{"compound": "CsAg2SbSe4", "space_group": "I222, no. 23", "method": "r2SCAN+rVV10", "electron effective mass for density of states calculations [m_0]": 0.71, "effective density of states for electrons at T = 300 K [per cm³]": 1.5e+19, "spacing of the two lowest CBs [eV]": 1.42, "effective hole mass [m_0]": 0.49, "hole DOS mass m_dh [m_0]": 0.49, "effective valence band density of states (300 K) [per cm³]": 8.5e+18}
{"compound": "CsK(OH)I", "space_group": "P2_1/m, no. 11", "method": "r2SCAN+rVV10 shifted to the HSE06 gap", "refractive index n (λ → ∞)": 1.69, "clamped-ion dielectric permittivity ε(∞)": 2.85, "refractive index at a wavelength of 589 nm": 1.72, "birefringence in the long-wavelength limit": 0.016, "birefringence value (Δn) at λ = 589 nm": 0.015, "V-number": 31}
{"compound": "Ca3Cu2Zn2Si4", "space_group": "Immm, no. 71", "method": "r2SCAN meta-GGA", "Im ε_inter at ħω = 3 eV": 15, "Im ε_inter at ħω = 5 eV": 7.9}
{"compound": "Gd2IrPb", "space_group": "P4/mmm, no. 123", "method": "r2SCAN meta-GGA", "Gd 5d PDOS per atom integrated over occupied states": 2.1, "occupied Gd 5d band center relative to the Fermi level [eV]": -2.61, "Gd 4f PDOS per atom integrated over occupied states": 7.1, "occupied Gd 4f band center relative to the Fermi level [eV]": -5.49, "Ir 5d PDOS per atom integrated over occupied states": 8.0, "occupied Ir 5d band center relative to the Fermi level [eV]": -2.81}
{"compound": "BaPt2SbAs", "space_group": "P2_1/m, no. 11", "method": "r2SCAN meta-GGA", "electronic density of states at the Fermi level N(E_F) [per eV per atom]": 0.49}
{"compound": "K2TlPaS4", "space_group": "P2/m, no. 10", "method": "HSE06 hybrid DFT", "theoretical energy band gap [eV]": 1.96}
{"compound": "SnP2Se3S3", "space_group": "R3, no. 146", "method": "r2SCAN+rVV10", "single-crystal elastic constant C15 [GPa]": 2.5}
{"compound": "C12H32CaO19", "space_group": "C2", "method": "r2SCAN+rVV10", "mean net atomic charge of Ca from Bader analysis [e]": 1.67, "mean net atomic charge of H from Bader analysis [e]": 0.41, "mean net atomic charge of C from Bader analysis [e]": 0.71, "mean net atomic charge of O from Bader analysis [e]": -1.23}
{"compound": "Sc2HfAu3", "space_group": "Cmmm, no. 65", "method": "r2SCAN meta-GGA", "minimum hafnium–gold bond distance d_min [Å]": 2.89, "minimum scandium–gold bond distance d_min [Å]": 2.93}
{"compound": "Sc4Ni2CuZn", "space_group": "R-3m, no. 166", "method": "r2SCAN meta-GGA", "Zn 3d PDOS per atom integrated over occupied states": 9.9, "occupied Zn 3d band center relative to the Fermi level [eV]": -7.38}
{"compound": "AuRh(SO4)2", "space_group": "C2/m, no. 12", "method": "r2SCAN meta-GGA", "electron effective mass for density of states calculations [m_0]": 4.3, "effective density of states for electrons at T = 300 K [per cm³]": 2.2e+20, "spacing of the two lowest CBs [eV]": 0.45, "effective hole mass [m_0]": 2.6, "hole DOS mass m_dh [m_0]": 6.1, "effective valence band density of states (300 K) [per cm³]": 3.8e+20}
{"compound": "Ca2AgBi", "space_group": "P4/mmm, no. 123", "method": "r2SCAN+rVV10", "average volume of calcium atoms by Bader partitioning [Å³]": 15.2, "average volume of silver atoms by Bader partitioning [Å³]": 34.6, "average volume of bismuth atoms by Bader partitioning [Å³]": 43.8}
{"compound": "YbFeGe", "space_group": "C2/m, no. 12", "method": "r2SCAN meta-GGA", "normalized volume derivative of the magnetic moment, (V/M)(dM/dV)": 0.04, "inverse volume compressibility [GPa]": 49.5}
{"compound": "Ti2CoRh", "space_group": "P4/mmm", "method": "r2SCAN meta-GGA", "mean net atomic charge of Ti from Bader analysis [e]": 1.37, "mean net atomic charge of Co from Bader analysis [e]": -1.24, "mean net atomic charge of Rh from Bader analysis [e]": -1.51}
{"compound": "Li2PbMgO4", "space_group": "I-4m2", "method": "r2SCAN meta-GGA", "V_zz(Pb) [×10²¹ V/m²]": -24.0, "Pb quadrupolar asymmetry parameter η_Q": 0.00, "V_zz(Mg) [×10²¹ V/m²]": -0.92, "Mg quadrupolar asymmetry parameter η_Q": 0.00, "size of the Mg NMR quadrupolar coupling C_Q [MHz]": 4.41, "maximum magnesium nuclear quadrupole resonance (NQR) frequency [MHz]": 1.32}
{"compound": "RbNp(AsO4)2", "space_group": "R-3, no. 148", "method": "r2SCAN meta-GGA", "formation energy per atom [eV/atom]": -2.02}
{"compound": "Zr2Ge", "space_group": "P-62m, no. 189", "method": "r2SCAN meta-GGA", "atomic volume [Å3/atom]": 20.4}
{"compound": "Ba3Rh(CN)3", "space_group": "P63/m", "method": "r2SCAN meta-GGA", "m_e* (∥ ab) [m_0]": 0.60, "electron effective mass along c [m_0]": 1.4}
{"compound": "Tb3In5S12", "space_group": "P2_1/m, no. 11", "method": "r2SCAN shifted to the HSE06 gap", "refractive index n (λ → ∞)": 2.61, "clamped-ion dielectric permittivity ε(∞)": 6.84, "refractive index at a wavelength of 589 nm": 2.83, "birefringence in the long-wavelength limit": 0.064, "birefringence value (Δn) at λ = 589 nm": 0.097, "optical absorption edge at 1 μm⁻¹ (direct transitions only) [eV]": 2.50}
{"compound": "LaZnAsN", "space_group": "R3m, no. 160", "method": "r2SCAN meta-GGA", "As 4s PDOS per atom integrated over occupied states": 1.8, "occupied As 4s band center relative to the Fermi level [eV]": -10.17, "As 4p PDOS per atom integrated over occupied states": 4.0, "occupied As 4p band center relative to the Fermi level [eV]": -1.76, "N 2p PDOS per atom integrated over occupied states": 4.1, "occupied N 2p band center relative to the Fermi level [eV]": -1.58}
{"compound": "MgPd4Ga3", "space_group": "R3, no. 146", "method": "r2SCAN meta-GGA", "minimum palladium–gallium bond distance d_min [Å]": 2.56, "minimum magnesium–palladium bond distance d_min [Å]": 2.66}
{"compound": "Au8Al2Bi", "space_group": "C2/m, no. 12", "method": "r2SCAN meta-GGA", "electronic density of states at the Fermi level N(E_F) [per eV per atom]": 0.27}
{"compound": "Rb2CaNpTe4", "space_group": "P2/m", "method": "r2SCAN+rVV10", "electron effective mass for density of states calculations [m_0]": 6.0, "effective density of states for electrons at T = 300 K [per cm³]": 3.7e+20, "CB1–CB2 separation within the CBM spin channel [eV]": 0.01, "effective hole mass [m_0]": 1.0, "hole DOS mass m_dh [m_0]": 1.7, "effective valence band density of states (300 K) [per cm³]": 5.7e+19}
{"compound": "cubic cesium potassium antimonide", "method": "r2SCAN+rVV10", "minimum cesium–potassium bond distance d_min [Å]": 3.70, "minimum potassium–antimony bond distance d_min [Å]": 3.70}